{"compound": "Ta5Mo", "space_group": "P4/mmm, #123", "method": "DFT (r2SCAN)", "formation energy [eV per atom]": -0.07}
{"compound": "MoAlGe", "space_group": "Fdd2", "method": "DFT (r2SCAN)", "volume [Å³ per atom]": 14.9}
{"compound": "La3SbO3", "space_group": "C2/m", "method": "r2SCANh", "calculated least direct gap [eV]": 1.57, "calculated band gap with spin-orbit coupling [eV]": 1.41, "density [g/cm³]": 6.28, "energy above competing phases [meV/atom]": -12}
{"compound": "AgMgInSe3", "space_group": "C222, #21", "method": "hybrid DFT (HSE06)", "calculated least direct gap [eV]": 1.46}